HSE06 predicts that the N$_{\mathrm{O}}$-V$_{\mathrm{Al}}$ associate in corundum (Al$_2$O$_3$) (remark: N_O–v_Al(-4) may not be converged; N_O–v_Al can rearrange into a lower defect; shallow levels aren't counted) has a minimum stable defect charge q of -4 e.
HSE06 gives S on O's site in beta-Ga2O3 (C2/m) (remark: shallow levels aren't counted) a minimum stable defect charge q of 0 e.